When Ti3TaCd2C2 [No. 156] is calculated with r2SCAN meta-GGA, the elastic stiffness coefficient c33 is 225.3 GPa, the elastic stiffness coefficient c44 is 57.04 GPa, the polycrystalline Poisson's ratio ν (Hill average) is 0.252, the polycrystalline P-wave velocity is 5.429 km s⁻¹, the polycrystalline transverse sound velocity is 3.127 km s⁻¹ and the θ_D from the mean sound velocity is 418.8 K. We ran HSE06 hybrid DFT on K2MgCl2I2 [I4/mmm] (at 1.5 GPa) and found that its elastic stiffness coefficient c33 is 42.19 GPa, its elastic stiffness coefficient c44 is 6.58 GPa, its polycrystalline Poisson's ratio ν (Hill average) is 0.305, its polycrystalline P-wave velocity is 3.522 km s⁻¹, its polycrystalline transverse sound velocity is 1.866 km s⁻¹ and its θ_D from the mean sound velocity is 198.9 K. We ran r2SCAN meta-GGA on NaPbLaBr6 [No. 143] and found that its elastic stiffness coefficient c33 is 43.01 GPa, its elastic stiffness coefficient c44 is 20.84 GPa, its polycrystalline Poisson's ratio ν (Hill average) is 0.303, its polycrystalline P-wave velocity is 3.080 km s⁻¹, its polycrystalline transverse sound velocity is 1.637 km s⁻¹ and its θ_D from the mean sound velocity is 176.8 K. When Zr2Pd2InP [No. 122] is calculated with r2SCAN meta-GGA, the elastic stiffness coefficient c33 is 183.0 GPa, the elastic stiffness coefficient c44 is 60.07 GPa, the polycrystalline Poisson's ratio ν (Hill average) is 0.327, the polycrystalline P-wave velocity is 5.183 km s⁻¹, the polycrystalline transverse sound velocity is 2.630 km s⁻¹ and the θ_D from the mean sound velocity is 324.2 K. When La6Co2Pt [No. 162] (on the lattice of La6Co2Ni) is calculated with r2SCAN meta-GGA, the elastic stiffness coefficient c33 is 32.36 GPa, the elastic stiffness coefficient c44 is 3.42 GPa and the polycrystalline Poisson's ratio ν (Hill average) is 0.358. We ran HSE06 hybrid DFT on NbWAl10 [No. 149] and found that its elastic stiffness coefficient c33 is 272.6 GPa, its elastic stiffness coefficient c44 is 103.9 GPa, its polycrystalline Poisson's ratio ν (Hill average) is 0.192, its polycrystalline P-wave velocity is 7.273 km s⁻¹, its polycrystalline transverse sound velocity is 4.490 km s⁻¹ and its θ_D from the mean sound velocity is 590.1 K. When YCo2NiGa4 [R-3m] is calculated with DFT (PBEsol), the elastic stiffness coefficient c33 is 167.5 GPa, the elastic stiffness coefficient c44 is 59.77 GPa, the polycrystalline Poisson's ratio ν (Hill average) is 0.308, the polycrystalline P-wave velocity is 5.036 km s⁻¹, the polycrystalline transverse sound velocity is 2.652 km s⁻¹ and the θ_D from the mean sound velocity is 361.1 K. We ran r2SCAN meta-GGA on ordered InP0.5As0.5 [No. 156] and found that its elastic stiffness coefficient c33 is 125.1 GPa, its elastic stiffness coefficient c44 is 25.73 GPa, its polycrystalline Poisson's ratio ν (Hill average) is 0.286, its hardness (Vickers, empirical estimate) is 4.713 GPa, its polycrystalline P-wave velocity is 4.497 km s⁻¹ and its polycrystalline transverse sound velocity is 2.463 km s⁻¹. When ScPt3Ge [No. 99] is calculated with r2SCAN meta-GGA, the elastic stiffness coefficient c33 is 224.7 GPa, the elastic stiffness coefficient c44 is 25.66 GPa, the polycrystalline Poisson's ratio ν (Hill average) is 0.346, the polycrystalline P-wave velocity is 3.958 km s⁻¹, the polycrystalline transverse sound velocity is 1.923 km s⁻¹ and the θ_D from the mean sound velocity is 244.8 K. We ran HSE06 hybrid DFT on CuInBr4 [No. 82] and found that its elastic stiffness coefficient c33 is 12.89 GPa, its elastic stiffness coefficient c44 is 6.25 GPa, its polycrystalline Poisson's ratio ν (Hill average) is 0.139, its polycrystalline P-wave velocity is 1.487 km s⁻¹, its polycrystalline transverse sound velocity is 0.963 km s⁻¹ and its θ_D from the mean sound velocity is 96.03 K. When ZnGeF6 [No. 163] is calculated with DFT (PBEsol), the elastic stiffness coefficient c33 is 113.6 GPa, the elastic stiffness coefficient c44 is 41.06 GPa, the polycrystalline Poisson's ratio ν (Hill average) is 0.189, the polycrystalline P-wave velocity is 4.365 km s⁻¹, the polycrystalline transverse sound velocity is 2.704 km s⁻¹ and the θ_D from the mean sound velocity is 391.3 K. When D1a WNi4 is calculated with HSE06 hybrid DFT, the elastic stiffness coefficient c33 is 346.6 GPa, the elastic stiffness coefficient c44 is 147.1 GPa, the polycrystalline Poisson's ratio ν (Hill average) is 0.323, the polycrystalline P-wave velocity is 5.664 km s⁻¹, the polycrystalline transverse sound velocity is 2.899 km s⁻¹ and the θ_D from the mean sound velocity is 430.8 K. We ran r2SCAN meta-GGA on Ti5WFe4 [No. 123] (at 4 GPa) and found that its elastic stiffness coefficient c33 is 349.5 GPa, its elastic stiffness coefficient c44 is 90.16 GPa, its polycrystalline Poisson's ratio ν (Hill average) is 0.308, its polycrystalline P-wave velocity is 6.520 km s⁻¹, its polycrystalline transverse sound velocity is 3.433 km s⁻¹ and its θ_D from the mean sound velocity is 484.6 K. When CuTi2Sb3 [P-4m2] is calculated with r2SCAN meta-GGA, the elastic stiffness coefficient c33 is 170.3 GPa, the elastic stiffness coefficient c44 is 46.12 GPa, the polycrystalline Poisson's ratio ν (Hill average) is 0.269, the polycrystalline P-wave velocity is 4.859 km s⁻¹, the polycrystalline transverse sound velocity is 2.733 km s⁻¹ and the θ_D from the mean sound velocity is 334.9 K. When Cd2TeCl2 [No. 164] is calculated with DFT-LDA, the elastic stiffness coefficient c33 is 44.44 GPa, the elastic stiffness coefficient c44 is 19.23 GPa, the polycrystalline Poisson's ratio ν (Hill average) is 0.310, the polycrystalline P-wave velocity is 3.376 km s⁻¹, the polycrystalline transverse sound velocity is 1.772 km s⁻¹ and the θ_D from the mean sound velocity is 203.3 K. When ordered Ta0.5Nb0.5S2 [No. 160] is calculated with rVV10, the elastic stiffness coefficient c33 is 55.81 GPa, the elastic stiffness coefficient c44 is 13.09 GPa and the polycrystalline Poisson's ratio ν (Hill average) is 0.250. We ran DFT (PBEsol) on Nb3Au2 [No. 139] and found that its elastic stiffness coefficient c33 is 301.7 GPa, its elastic stiffness coefficient c44 is 64.43 GPa, its polycrystalline Poisson's ratio ν (Hill average) is 0.348, its polycrystalline P-wave velocity is 4.681 km s⁻¹, its polycrystalline transverse sound velocity is 2.259 km s⁻¹ and its θ_D from the mean sound velocity is 292.5 K. When LaCsSeTe [R3m] is calculated with DFT (PBEsol), the elastic stiffness coefficient c33 is 51.73 GPa, the elastic stiffness coefficient c44 is 18.62 GPa, the polycrystalline Poisson's ratio ν (Hill average) is 0.269, the polycrystalline P-wave velocity is 3.178 km s⁻¹, the polycrystalline transverse sound velocity is 1.786 km s⁻¹ and the θ_D from the mean sound velocity is 175.8 K. We ran DFT (PBEsol) on Hf3Sc3CoSb2 [No. 189] and found that its elastic stiffness coefficient c33 is 127.8 GPa, its elastic stiffness coefficient c44 is 69.42 GPa, its polycrystalline Poisson's ratio ν (Hill average) is 0.285, its polycrystalline P-wave velocity is 4.387 km s⁻¹, its polycrystalline transverse sound velocity is 2.406 km s⁻¹ and its θ_D from the mean sound velocity is 291.4 K. We ran DFT (PBEsol) on Hf3MoC4 [No. 139] and found that its elastic stiffness coefficient c33 is 590.2 GPa, its elastic stiffness coefficient c44 is 172.4 GPa, its polycrystalline Poisson's ratio ν (Hill average) is 0.205, its polycrystalline P-wave velocity is 6.676 km s⁻¹, its polycrystalline transverse sound velocity is 4.066 km s⁻¹ and its θ_D from the mean sound velocity is 590.6 K. When BaSrSe2O8 [P-3m1] is calculated with r2SCAN meta-GGA, the elastic stiffness coefficient c33 is 72.85 GPa, the elastic stiffness coefficient c44 is 23.50 GPa, the polycrystalline Poisson's ratio ν (Hill average) is 0.343, the polycrystalline P-wave velocity is 4.350 km s⁻¹, the polycrystalline transverse sound velocity is 2.129 km s⁻¹ and the θ_D from the mean sound velocity is 268.2 K. When Zr6CBi [No. 148] is calculated with DFT (PBEsol), the elastic stiffness coefficient c33 is 185.7 GPa, the elastic stiffness coefficient c44 is 49.67 GPa, the polycrystalline Poisson's ratio ν (Hill average) is 0.293, the polycrystalline P-wave velocity is 4.806 km s⁻¹, the polycrystalline transverse sound velocity is 2.601 km s⁻¹ and the θ_D from the mean sound velocity is 314.7 K. We ran DFT (PBEsol) on TaNbInSi [No. 164] and found that its elastic stiffness coefficient c33 is 177.3 GPa, its elastic stiffness coefficient c44 is 117.8 GPa, its polycrystalline Poisson's ratio ν (Hill average) is 0.303, its polycrystalline P-wave velocity is 4.791 km s⁻¹, its polycrystalline transverse sound velocity is 2.545 km s⁻¹ and its θ_D from the mean sound velocity is 318.6 K. We ran DFT (PBEsol) on Sc2In2GaN5 [No. 166] and found that its elastic stiffness coefficient c33 is 379.9 GPa, its elastic stiffness coefficient c44 is 86.34 GPa, its polycrystalline Poisson's ratio ν (Hill average) is 0.286, its polycrystalline P-wave velocity is 7.048 km s⁻¹, its polycrystalline transverse sound velocity is 3.859 km s⁻¹ and its θ_D from the mean sound velocity is 570.1 K.